| Compound | Symmetry | System | Method | Remark | Result |
|---|---|---|---|---|---|
| Sr2MgTeO6 | C2/m | Li on Mg's site, in the growth that favours it most | r2SCAN with HSE06 band edges | - | defect formation enthalpy with the Fermi energy at midgap -0.23 eV |
| zircon (ZrSiO4) | - | (100) slab, outermost layer O, subsurface ZrSiO2, from the bulk band edges | HSE06 | - | IP 8.97 eV |
| As4Ga2Sr3 | C2/c, #15 | (10-1) slab, outermost layer Ga, subsurface As | r2SCAN+rVV10 | - | outward shift δz of outer Ga atoms with respect to mid-slab -0.72 Å |
| SrNiIn4 | Cmcm | (112) surface, ending in In over Ni | r2SCAN | - | scalar surface stress ½ Tr f (positive if tensile) 0.8 N/m |
| BiGeO6Rh | P-31c, #163 | (10-10) slab, outermost layer half a plane of Bi2O4, subsurface RhGe | r2SCAN | - | surface energy per unit area 0.98 J/m^2 |
| nickel | P6_3/mmc, #194 | (10-11) slab, outermost layer half a plane of Ni, subsurface Ni and Ni | r2SCAN | - | scalar surface stress ½ Tr f (positive if tensile) 1.8 N/m |
| GdAlxGa1−xO3 (x = 0.75) | Pnma, #62 | random solid solution | r2SCAN | - | mean atomic volume 10.6 Å³ per atom |
| Ca5Ga3 | I4/mcm, #140 | (110) slab, outermost layer half a plane of Ga, subsurface Ca4Ga2 | r2SCAN | - | electron work function 3.36 eV |
| FMoO4Sm | P2_1/c, #14 | (001) slab, outermost layer O, subsurface F (out of OF), O (out of OF) and Mo, from the bulk band edges | HSE06 | 4f levels left out | electron affinity 4.38 eV |
| GeMgO6Te | P-31c, #163 | Ge monovacancy, atomic chemical potentials pinned by the products of host decomposition | r2SCAN with HSE06 band edges | - | formation energy E_f of the defect with charge +1 for a Fermi level at the top of the valence band 5.56 eV; formation energy E_f of the defect with charge 0 for a Fermi level at the top of the valence band 7.33 eV; formation energy E_f of the defect with charge -2 for a Fermi level at the top of the valence band 12.45 eV; formation energy E_f of the defect with charge -3 for a Fermi level at the top of the valence band 15.35 eV; formation energy E_f of the defect with charge -4 for a Fermi level at the top of the valence band 19.38 eV |
| Cl2O7Sm2Ta2 | C2/m, #12 | (001) slab, outermost layer O, subsurface SmO2 | r2SCAN | 4f levels left out | calculated Eg,surf 3.72 eV |
| AlO6SbSn | P-31c, #163 | Ga on the Sn site, in the growth environment that most promotes this defect | r2SCAN with HSE06 band edges | further charges may be stable | formation energy E_f of the defect with charge 0 for a Fermi level at the top of the valence band 2.15 eV; formation energy E_f of the defect with charge -1 for a Fermi level at the top of the valence band 3.50 eV |
| Ba2InSe5Y | Cmc2_1, #36 | (010) slab, outermost layer Se, subsurface InSe, from the bulk band edges | HSE06 | - | electron affinity 4.26 eV |
| Ni2Tb2Zn | Immm, #71 | (011) slab, outermost layer Tb, subsurface Ni | r2SCAN | - | outward shift δz of outer Tb atoms with respect to mid-slab 0.06 Å |
| CaPd5 | P6/mmm, #191 | (0001) slab, outermost layer 3 Pd, subsurface CaPd2 | r2SCAN | - | electron work function 5.04 eV |
| BaSrMgSi2O7 | P21 | Si vacancy, site 2a at 0.44 0.47 0.6, in the growth that favours it most | r2SCAN with HSE06 band edges | - | defect formation enthalpy with the Fermi energy at midgap 5.01 eV |
| Mg4Ni | I4/m, #87 | (310) slab, outermost layer Mg, subsurface Mg and Ni | r2SCAN | - | outward shift δz of outer Mg atoms with respect to mid-slab -0.07 Å |
| HZO | Pc, #7 | vacancy–H complex (V_Zr–H_i), modeled as an ordered alloy | PBE0 | the host may rearrange around v_Zr–H_i(0); the host may rearrange around v_Zr(-1); v_Zr can rearrange into a lower defect | binding energy of the complex ((V_Zr-H_i)^× formed from V_Zr′ + H_i^•, positive = bound) 1.54 eV |
| wurtzite ZnO | P63mc | Ag on Zn's site next to F on O's site | HSE06 | - | binding energy of the complex ((Ag_Zn-F_O)^• formed from Ag_Zn^× + F_O^•, positive = bound) 0.52 eV; binding energy of the complex ((Ag_Zn-F_O)^× formed from Ag_Zn′ + F_O^•, positive = bound) 0.91 eV |
| Nd2Ti2O5S2 | I4/mmm | interstitial H | HSE06 | 4f levels left out | (+/0) defect level above the top of the valence band 2.03 eV; (+/0) defect level below the bottom of the conduction band 0.00 eV |
| B3Ni7 | P6_3mc, #186 | (0001) slab, outermost layer Ni (out of 4 Ni), subsurface 3 B | r2SCAN | - | electron work function 4.67 eV |
| NbNi2Sn | Fm-3m, #225 | (110) slab, outermost layer NbNi2Sn, subsurface NbNi2Sn | r2SCAN | - | outward shift δz of outer Ni atoms with respect to mid-slab -0.21 Å; outward shift δz of outer Nb atoms with respect to mid-slab -0.07 Å; outward shift δz of outer Sn atoms with respect to mid-slab 0.33 Å |
| TaTe4Ti | P2/m, #10 | - | r2SCAN+rVV10 | - | layer thickness d (between outermost atomic centres) 3.52 Å; layer strain upon isolation from the bulk 0.0 %; interlayer spacing in the crystal 6.96 Å; shortest distance between atoms in adjacent layers 4.04 Å |
| Ag2CuPS4 | I-4, #82 | neutral Cu monovacancy, copper chemical potential at its upper limit | r2SCAN | - | ΔEf 0.62 eV |